Computed values

With DD-RSH-CAM, we obtain for an erbium-on-tantalum substitution (ErTa) in anosovite-type Ta3N5 (at the 4c position, 6 × N at ⟨d⟩ = 2.08 Å) (remark: this charge state isn't settled) a d_NN(Er–N) at q = -2 of 2.19 angstrom and an off-center distance of the Er dopant, charge state -2 of 0.01 angstrom.